Hg2TeSe (space group No. 160) by r²SCAN+rVV10 → Re εr at 633 nm wavelength 11, imaginary part of the dielectric function at 633 nm 10
Nb4Zn5 (space group No. 139) by DFT-r2SCAN → Re εr at 633 nm wavelength 4.9, imaginary part of the dielectric function at 633 nm 19
ScWB2 (space group No. 13) by DFT-r2SCAN → Re εr at 633 nm wavelength 6.7, imaginary part of the dielectric function at 633 nm 19
Nb4Mn3Ru (space group No. 47) by DFT-r2SCAN → Re εr at 633 nm wavelength 20, imaginary part of the dielectric function at 633 nm 43
Sr2Pd4Zn3Ge (space group No. 115) by DFT-r2SCAN → Re εr at 633 nm wavelength -10, imaginary part of the dielectric function at 633 nm 13
TiSn (space group Pnma) by DFT-r2SCAN → Re εr at 633 nm wavelength 1.3, imaginary part of the dielectric function at 633 nm 14
La2CuAl7 (space group No. 115) by DFT-r2SCAN → Re εr at 633 nm wavelength -4.1, imaginary part of the dielectric function at 633 nm 30
arsenic monoselenide (AsSe) (space group No. 164) by r²SCAN+rVV10 → Re εr at 633 nm wavelength 25, imaginary part of the dielectric function at 633 nm 37
TiNbSi2P2 (space group No. 99) by DFT-r2SCAN → Re εr at 633 nm wavelength 19, imaginary part of the dielectric function at 633 nm 15
Mn2SiB2 (space group No. 65) by DFT-r2SCAN → Re εr at 633 nm wavelength 4.2, imaginary part of the dielectric function at 633 nm 20
SrMgAg2Au4 (space group No. 166) by DFT-r2SCAN → Re εr at 633 nm wavelength -14, imaginary part of the dielectric function at 633 nm 14
Zr4RhIr2 (space group No. 166) by DFT-r2SCAN → Re εr at 633 nm wavelength -1.0, imaginary part of the dielectric function at 633 nm 17